GGA-PBE predicts that the (010) surface of NbVO5 (space group Cm) (5.6 Å film) has an electron affinity of 5.05 eV.
DFT-LDA predicts that the Cl1 Cs1 I1 Tl1(110) surface (space group P4mm) (d_slab = 7.0 Å) has an electron affinity of 2.04 eV.
MS2 predicts that the B2 N1 P1(11-20) surface (space group R3m) (d_slab = 10.2 Å) has an electron affinity of 4.69 eV.
r2SCAN meta-GGA predicts that the Cd1 Se2 Zn1(11-20) surface (space group P3m1) (d_slab = 6.2 Å) has an electron affinity of 3.73 eV.
GGA-PBE predicts that the Mo1 O6 Ru1 Sr2(100) surface (space group I4/m) (d_slab = 11.2 Å) has an electron affinity of 3.83 eV.
r2SCAN meta-GGA gives the Pb1 Se1 Sn1 Te1(11-20) surface (space group R3m) (d_slab = 8.8 Å) an electron affinity of 3.75 eV.
r2SCAN+D3(BJ)-ATM predicts that the Al1 N4 Sc3(11-20) surface (space group R-3m) (d_slab = 4.6 Å) has an electron affinity of 3.19 eV.
r2SCAN meta-GGA predicts that a sheet of AlIn4GaTe3Se3 (remark: doubtful) has an electron affinity of 3.78 eV.